Computed values

Within AM05, the Pt_Li defect in tetragonal FrLiPo (P4/nmm) (1 in 8) (remark: doubtful: the moment doesn't fit the electron count, so bands are partly filled on this k-mesh) is found to have a net spin moment of the cell of 0.842 μB and a largest spin moment on one atom of 0.329 μB.
Within HISS, the Pd_Ca^× defect (10-fold site) in rhombohedral Ca3Pd2 (R-3) (30-atom cell) is found to have a density of states within about 0.4 eV of the Fermi level of 0.356 states/eV per atom.
Within HSE06, chalcostibite CuSbS2 (Pnma) is found to have a computed widest gap near the Fermi level of 1.575 eV and a computed gap between filled and empty levels of 1.575 eV. When CuSbS2 (Pnma) is measured, the band gap is 1.5 eV (approximate).
The Sb_Nb defect in orthorhombic Ca5NbN4F2 (Amm2) (1 in 4) was studied in optPBE-vdW (remark: doubtful: the cells may differ in a second way, such as a distortion that only some of them made, so their differences needn't come from the stated change), where its density of states within about 0.4 eV of the Fermi level equals 0.165 states/eV per atom.